1. Ir in #225, (111) cleavage through a layer of substitutional S on Ir sites, 3.91 S per nm² or 1 per 4 primitive cells of the plane, neutral cell, cut between atomic planes 2.22 Å apart: r²SCAN energy per unit area to pull the two half-crystals rigidly apart by 0.25 Å 0.436 J m⁻², energy per unit area to pull the two half-crystals rigidly apart by 0.45 Å 1.068 J m⁻², energy per unit area to pull the two half-crystals rigidly apart by 0.65 Å 1.705 J m⁻², energy per unit area to pull the two half-crystals rigidly apart by 0.9 Å 2.379 J m⁻², energy per unit area to pull the two half-crystals rigidly apart by 1.4 Å 3.258 J m⁻², energy per unit area to pull the two half-crystals rigidly apart by 2.2 Å 3.835 J m⁻²